First-principles data

hafnium indium tin carbide Hf4InSnC2 [P-6m2]; DFT (r2SCAN); bulk elastic modulus: 144 GPa
vanadium tungsten oxide V2WO8 [Cm]; r²SCAN+rVV10; bulk elastic modulus: 114 GPa
tin monophosphide [P-3m1]; DFT (r2SCAN); bulk elastic modulus: 45 GPa
YCu2 [Imma]; DFT (PBEsol); bulk elastic modulus: 93 GPa
BaW6Br3Cl11 [P21]; DFT (r2SCAN); bulk elastic modulus: 6 GPa
uranium tungsten oxide UWO6 [P4]; r²SCAN+U; bulk elastic modulus: 63 GPa
cobalt indium phosphide Co2InP [Pmmn]; DFT (PBEsol); bulk elastic modulus: 156 GPa
ZnSbAsO6 [P42nm]; DFT (r2SCAN); bulk elastic modulus: 207 GPa